r2SCAN run on monoclinic Au2Zn2Al in P2/c finished: lattice constant a = 4.369 Å, unit cell dimension b = 9.008 Å, lattice constant c = 6.097 Å
r2SCAN run on tetragonal Ba2AuInO4 in P4/mmm finished: lattice constant a = 4.158 Å, lattice constant c = 8.535 Å
r2SCAN run on monoclinic Mg2HfTiN4 in P2/m finished: lattice constant a = 5.351 Å, unit cell dimension b = 3.099 Å, lattice constant c = 5.357 Å, density = 6.563 g/cm3, ⟨dNN⟩ = 2.151 Å, mean N–neighbor distance (6 nearest neighbors) = 2.189 Å
r2SCAN run on monoclinic Cs2LaBiSe4 in P2/m finished: lattice constant a = 7.645 Å, unit cell dimension b = 4.421 Å, lattice constant c = 8.763 Å, density = 5.448 g/cm3, ⟨dNN⟩ = 3.158 Å, lattice angle β of the conventional cell = 106.9 °
r2SCAN run on ilmenite-type CdSnO3, point defect As_O, 1 in every 24 substituted finished: lattice constant a = 5.581 Å, lattice constant c = 15.24 Å, ⟨d⟩ from the doped site to its 3 NNs = 2.342 Å, relative variation of the volume per atom = 4.984 %
r²SCAN+D3(BJ) run on monoclinic HfSe3 in P21/m, point defect B_Se (site 3 of 3), 1 in every 24 substituted finished: lattice constant a = 5.313 Å, unit cell dimension b = 3.705 Å, lattice constant c = 9.364 Å, ⟨d⟩ from the doped site to its 4 NNs = 2.288 Å, relative variation of the volume per atom = -3.149 %
PBEsol run on VCr, (010)-oriented slab, ~10 Å slab cut parallel to the {110} planes of the cubic parent structure finished: lattice constant a = 2.877 Å, unit cell dimension b = 4.000 Å, ⟨dNN⟩ = 2.447 Å, separation of the outermost nuclei along the surface normal = 8.336 Å
PBEsol run on Rb3HCl2, (11-20)-oriented slab, ~9 Å slab cut parallel to the {110} planes of the cubic parent structure finished: lattice constant a = 7.789 Å, unit cell dimension b = 11.07 Å, separation of the outermost nuclei along the surface normal = 6.874 Å
r2SCAN run on RuO2 in C2/m finished: lattice constant a = 13.93 Å, unit cell dimension b = 3.094 Å, lattice constant c = 4.647 Å, density = 6.633 g/cm3, ⟨dNN⟩ = 1.935 Å, lattice angle β of the conventional cell = 93.74 °; vs measured: RuO2 (tetragonal, P42/mnm): density 6.97 g/cm³ (relative density)
r2SCAN run on TiCoSi in P-62m, Ag substituting for Ti, 1 in 9 finished: lattice constant a = 5.996 Å, lattice constant c = 3.699 Å, ⟨d⟩ from the doped site to its 15 NNs = 2.819 Å, relative variation of the volume per atom = 0.521 %
r2SCAN run on B2 CoAl in Pm-3m, Si substituting for Al, 1 in 16 finished: lattice constant a = 2.817 Å, ⟨d⟩ from the doped site to its 8 NNs = 2.393 Å, relative variation of the volume per atom = -0.658 %
r2SCAN run on trigonal BaLaAl2Ge2 in P-3m1, point defect Ga_Al, 1 in every 8 substituted finished: lattice constant a = 4.290 Å, lattice constant c = 9.779 Å, ⟨d⟩ from the doped site to its 3 NNs = 2.532 Å, relative variation of the volume per atom = -0.034 %
HSE06 run on monoclinic LaAgSeTe in P21/c, point defect Co_Ag, doped with 12.5% cobalt finished: lattice constant a = 6.832 Å, unit cell dimension b = 7.995 Å, lattice constant c = 7.862 Å, ⟨d⟩ from the doped site to its 5 NNs = 2.699 Å, relative variation of the volume per atom = -0.684 %
r2SCAN run on tetragonal MnFe7 in I4/mmm (remark: doubtful) finished: lattice constant a = 4.017 Å, lattice constant c = 11.42 Å
PBEsol run on orthorhombic UCo2Ge2 in Cmmm finished: lattice constant a = 5.643 Å, unit cell dimension b = 5.644 Å, lattice constant c = 9.504 Å
r2SCAN run on tetragonal Mg4AlSn in P4/mmm finished: lattice constant a = 4.710 Å, lattice constant c = 6.740 Å, density = 2.698 g/cm3, ⟨dNN⟩ = 2.876 Å, smallest interatomic separation = 2.866 Å
r2SCAN run on Zr4SnSe10, sheet finished: lattice constant a = 3.812 Å, unit cell dimension b = 33.19 Å, separation of the outermost nuclei along the surface normal = 3.476 Å
r2SCAN run on trigonal YAgAl in P31m finished: lattice constant a = 7.238 Å, lattice constant c = 4.218 Å
HSE06 run on α-Si3N4 in P31c, Pt substituting for Si (site 1 of 2), 1 in 12 finished: lattice constant a = 7.771 Å, lattice constant c = 5.642 Å, ⟨d⟩ from the doped site to its 4 NNs = 1.983 Å, relative variation of the volume per atom = 2.760 %
r2SCAN run on orthorhombic CuInSSe in I212121, point defect Zn_Cu, 1 in every 8 substituted finished: lattice constant a = 5.690 Å, unit cell dimension b = 5.694 Å, lattice constant c = 11.47 Å, ⟨d⟩ from the doped site to its 4 NNs = 2.419 Å, relative variation of the volume per atom = 1.715 %
r2SCAN run on monoclinic Sr2AuBiO6 in C2/m finished: lattice constant a = 11.36 Å, unit cell dimension b = 5.587 Å, lattice constant c = 5.154 Å
PBEsol run on tetragonal ThIrSi3 in I4mm, point defect Ga_Si (5-fold site), -2% biaxial strain in the (001) plane (indexed on the ordered cell), 16.7% Ga doping finished: lattice constant a = 4.152 Å, lattice constant c = 9.965 Å, ⟨d⟩ from the doped site to its 5 NNs = 2.555 Å, relative variation of the volume per atom = 1.281 %
r2SCAN run on rhombohedral ZrTa2Ir2Ga2 in R-3m finished: lattice constant a = 4.322 Å, lattice constant c = 23.59 Å
r2SCAN run on Ti2Ru3Sb2 in R3m finished: lattice constant a = 4.375 Å, lattice constant c = 21.27 Å
r2SCAN run on orthorhombic La2Pt3AgGe4 in C222, point defect Zn_Ge (site 3 of 3), 1 in every 12 substituted finished: lattice constant a = 6.264 Å, unit cell dimension b = 6.277 Å, lattice constant c = 10.08 Å, ⟨d⟩ from the doped site to its 5 NNs = 2.599 Å, relative variation of the volume per atom = 0.087 %
PBEsol run on rhombohedral HgZn5S4Te2 in R3 finished: lattice constant a = 6.935 Å, lattice constant c = 19.78 Å
r2SCAN run on tetragonal Pt3Al in P4/mbm, point defect Ag_Pt (site 2 of 3), 1 in every 24 substituted finished: lattice constant a = 5.471 Å, lattice constant c = 7.912 Å, ⟨d⟩ from the doped site to its 13 NNs = 2.841 Å, relative variation of the volume per atom = 0.377 %
r²SCAN+rVV10 run on Mo8Cr4S8AsSe15 in P3m1 finished: lattice constant a = 6.586 Å, lattice constant c = 19.32 Å
r2SCAN run on cubic RbBaRhF6 in F-43m, #216, K-on-Rb substitution, sublattice concentration 1/4 finished: lattice constant a = 8.225 Å, ⟨d⟩ from the doped site to its 12 NNs = 2.873 Å, relative variation of the volume per atom = -1.008 %
r2SCAN run on wurtz-stannite Cu2CdSiSe4, point defect Bi_Cd, 1 in every 4 substituted finished: lattice constant a = 8.138 Å, unit cell dimension b = 6.791 Å, lattice constant c = 6.609 Å, ⟨d⟩ from the doped site to its 4 NNs = 2.946 Å, relative variation of the volume per atom = 1.855 %
r2SCAN run on orthorhombic ordered Mg2.5Zn0.5Ag in Pbam finished: lattice constant a = 5.865 Å, unit cell dimension b = 11.19 Å, lattice constant c = 4.595 Å
HSE06 run on Bi2Ge3O9 in P63/m, Si substituting for O (next to 1 Ge), 1 in 18 finished: lattice constant a = 7.132 Å, lattice constant c = 10.75 Å, mean shortest interatomic distance from the doping site = 1.848 Å, relative variation of the volume per atom = 7.891 %